{"formula": "tetragonal Y2RhTl8", "sg": "#123", "xc": "r²SCAN", "formation energy [eV per atom]": -0.2}
{"formula": "orthorhombic Li2MnCl4", "sg": "#74", "xc": "r2SCAN+U+rVV10", "formation energy [eV per atom]": -1.9}
{"formula": "trigonal Cu2ZrCl6", "sg": "#147", "xc": "r²SCAN", "formation energy [eV per atom]": -1.4}
{"formula": "monoclinic Cs2Be2(SO4)3", "sg": "#8", "xc": "r²SCAN", "formation energy [eV per atom]": -2.0}
{"formula": "BaGeO3", "sg": "Cmc21", "xc": "HSE06", "formation energy [eV per atom]": -2.3}
{"formula": "orthorhombic BaPd3Pb2", "sg": "#59", "xc": "r²SCAN", "formation energy [eV per atom]": -0.5}
{"formula": "tetragonal NaVH4", "sg": "#123", "xc": "r²SCAN", "formation energy [eV per atom]": -0.2}
{"formula": "tetragonal CaCu4P2", "sg": "#136", "xc": "r²SCAN", "formation energy [eV per atom]": -0.5}